{"compound": "amorphous Al2O3 film on amorphous InGaZnO4", "system": "added S atom (bonded to 1 O at 1.71 Å, 1 In at 2.43 Å, 1 Zn at 2.57 Å and 1 Ga at 2.65 Å; 0.7 Å into the amorphous InGaZnO4 from the interface) at an O vacancy with added S (charge +2; 0.7 Å into the amorphous InGaZnO4 from the interface) in a stack", "method": "HSE06", "remark": "one small model of the interface; includes a wider rearrangement of the stack; atoms move off their sites", "ground-state intrinsic atomic orbital (IAO) charge on the sulfur atom [e]": 0.15}